Simulation summary

Q: What does r²SCAN give for Nd6PuO12 [R-3]?
A: The site moments without 4f moments (Pu) is 2.09 μB.

Task: estimate the r2SCAN+U result for BaPr2CuO5 [P4/mbm].
Answer: site moments without 4f moments (Cu) 0.63 μB

Task: estimate the r2SCAN+rVV10 result for Pr5CuBi3 [P6_3/mcm].
Answer: site moments without 4f moments (Cu) 0.07 μB

Q: What does r2SCAN+rVV10 give for C22H18CuEr2N2O18 [P-1]?
A: The site moments without 4f moments (N) is 0.05 μB and the site moments without 4f moments (Cu) is 0.67 μB.

Task: estimate the r²SCAN result for Pr3Ni6Ga2 [Im-3m].
Answer: site moments without 4f moments (Ni) 0.04 μB

Q: What does r²SCAN give for Tm3Co11B4 [P6/mmm]?
A: The site moments without 4f moments (B) is -0.03 μB.

Task: estimate the r²SCAN result for NdCo4B [P6/mmm].
Answer: site moments without 4f moments (B) -0.08 μB

Task: estimate the r2SCAN+rVV10 result for Rb3Tm3NpS8 [R-3m].
Answer: site moments without 4f moments (Np) 2.93 μB

Task: estimate the r2SCAN+U result for Er2CuB4O10 [P2_1/c].
Answer: site moments without 4f moments (Cu) 0.71 μB

Q: What does r2SCAN+U+rVV10 give for CsDyVBr6 [P312]?
A: The site moments without 4f moments (V) is 2.59 μB.

Task: estimate the r²SCAN result for NdRh3B [Pm-3m].
Answer: site moments without 4f moments (Rh) 0.22 μB

Q: What does r²SCAN give for TbFe2Ge2 [I4/mmm]?
A: The site moments without 4f moments (Fe) is 2.77 μB and the site moments without 4f moments (Ge) is -0.05 μB.

Q: What does r2SCAN+rVV10 give for Rb4Sm3PuS8 [R-3m]?
A: The site moments without 4f moments (Pu) is 4.73 μB.

Q: What does r²SCAN give for ThCr2Si2-type PrCo2P2?
A: The site moments without 4f moments (Co) is 0.84 μB.

Task: estimate the r2SCAN+rVV10 result for TbNpPo4 [Imm2].
Answer: site moments without 4f moments (Np) 3.76 μB

Q: What does r²SCAN give for TbFe2Zn20 [Fd-3m]?
A: The site moments without 4f moments (Tb) is -0.16 μB and the site moments without 4f moments (Fe) is 1.90 μB.